Simulation summary

- LiHTe in Ama2, #40: DFT-PBEsol total (electronic + ionic) dielectric constant 5.9
- CuAgCdSiS2Te2 in C2, #5: HISS+SOC mh* (harmonic average over directions) 0.449 m₀, maximum zone-centre vibrational frequency of the computational cell 485.2 cm^-1, ΔE_mix vs. Fmm2 Cu2CdSiS2Te2 and Fmm2 Ag2CdSiS2Te2 1.287 meV atom⁻¹
- AuAl6Si2 in P-62m, #189: DFT-PBEsol incompressibility 95 GPa
- In2Ga4PSb5 in P3m1, #156: SevenNet-l3i5+D3(BJ) (machine-learned potential) (remark: without LO-TO splitting) highest-frequency Γ mode without LO–TO splitting 339 cm^-1
- RaMgPH in P3m1, #156, +1% biaxial strain parallel to (0001): DFT-PBEsol calculated energy band gap 1.77 eV
- NaLi3B2F10 in C2/m, #12, +1% biaxial strain in (001), no Poisson relaxation: DFT-r2SCAN elastic strain energy 0.669 meV atom⁻¹, average in-plane stress (σxx + σyy)/2 (tensile > 0) 0.982 GPa
- InGa2Al3P6 in P3m1, #156: r2SCAN+D3(BJ)-ATM (remark: doubtful) electron band mass 0.21 m₀
- Cu2InGaS4 in I-4, -1.5% uniaxial strain along [110]: DFT-r2SCAN calculated minimum direct band gap 0.819 eV